Simulation summary

1. intermetallic Ti3NbFe (#12): r2SCAN meta-GGA resistivity × MFP, worst axis 36.3 ×10⁻¹⁶ Ω m²
2. intermetallic Nb4Mn3Ru (#47): r2SCAN meta-GGA resistivity × MFP, worst axis 17.9 ×10⁻¹⁶ Ω m²
3. ordered Hf0.5Zr0.5C (#123): r2SCAN meta-GGA resistivity × MFP, worst axis 34.3 ×10⁻¹⁶ Ω m²
4. intermetallic Zr3Fe2Pd (#123): r2SCAN meta-GGA resistivity × MFP, worst axis 60.7 ×10⁻¹⁶ Ω m²
5. lanthanum cobalt ruthenium silicide (La2CoRuSi2) (#115): r2SCAN meta-GGA resistivity × MFP, worst axis 32.0 ×10⁻¹⁶ Ω m²
6. lanthanum platinum arsenide (LaPt3As) (#129): r2SCAN meta-GGA resistivity × MFP, worst axis 22.0 ×10⁻¹⁶ Ω m²
7. intermetallic Ti6CrIr5 (#65): r2SCAN meta-GGA resistivity × MFP, worst axis 20.6 ×10⁻¹⁶ Ω m²
8. vanadium manganese phosphide (V2Mn12P7) (#174): r2SCAN meta-GGA resistivity × MFP, worst axis 88.3 ×10⁻¹⁶ Ω m², transport spin polarization -31 %
9. gold zirconium telluride (AuZrTe2) (#38): r2SCAN+rVV10 resistivity × MFP, worst axis 124 ×10⁻¹⁶ Ω m²
10. Ag2ZnAl (P4/mmm): r2SCAN meta-GGA resistivity × MFP, worst axis 11.6 ×10⁻¹⁶ Ω m²
11. intermetallic Ba3Cu2Ga4 (#187): r2SCAN meta-GGA resistivity × MFP, worst axis 74.2 ×10⁻¹⁶ Ω m², transport spin polarization -6 %
12. intermetallic CeNi2Sn2 (#139): r2SCAN meta-GGA resistivity × MFP, worst axis 16.6 ×10⁻¹⁶ Ω m²
13. intermetallic La2NiGa7 (#99): r2SCAN meta-GGA resistivity × MFP, worst axis 68.1 ×10⁻¹⁶ Ω m²
14. intermetallic Sc4ZrRh (#12): r2SCAN meta-GGA resistivity × MFP, worst axis 27.9 ×10⁻¹⁶ Ω m², transport spin polarization 11 %
15. Ca2Pd3Ag (P63/mmc): r2SCAN meta-GGA resistivity × MFP, worst axis 21.4 ×10⁻¹⁶ Ω m²
16. intermetallic Ca5Cu2Ag (#140): r2SCAN meta-GGA resistivity × MFP, worst axis 25.7 ×10⁻¹⁶ Ω m²
17. sodium chromium protactinium telluride (Na3Cr2PaTe6) (#12): r2SCAN+rVV10 resistivity × MFP, worst axis 651 ×10⁻¹⁶ Ω m², transport spin polarization 100 %
18. intermetallic La2CuSn3 (#69): r2SCAN meta-GGA resistivity × MFP, worst axis 39.6 ×10⁻¹⁶ Ω m²
19. CaPdZnSi2 (I-4m2): r2SCAN meta-GGA resistivity × MFP, worst axis 16.3 ×10⁻¹⁶ Ω m²
20. intermetallic DyZn5Al3 (#139): r2SCAN meta-GGA resistivity × MFP, worst axis 29.9 ×10⁻¹⁶ Ω m²
21. palladium platinum telluride (PdPt2Te2) (#2): r2SCAN meta-GGA resistivity × MFP, worst axis 21.1 ×10⁻¹⁶ Ω m²
22. intermetallic Zr6PtAl2 (#189): r2SCAN meta-GGA resistivity × MFP, worst axis 26.1 ×10⁻¹⁶ Ω m²
23. platinum copper germanide (Pt7CuGe2) (#139): r2SCAN meta-GGA resistivity × MFP, worst axis 12.9 ×10⁻¹⁶ Ω m²
24. intermetallic Au5InGa (#123): r2SCAN meta-GGA resistivity × MFP, worst axis 10.3 ×10⁻¹⁶ Ω m²